{"formula": "HfZrO4", "sg": "Pc", "case": "C on O's site, on the O site with 2 Hf + 2 Zr neighbours at a mean 2.19 Å, net spin 0 μB at charge +2 and 1 μB at charge +1, in a metastable form at charge +1", "xc": "HSE06", "remark": "it has rearranged away from the named sites; one charge is never the lowest (negative U); such barriers missed their lab check, and real ones can be far lower", "electron capture barrier from Marcus theory (initial charge state +2) [eV]": 0.01}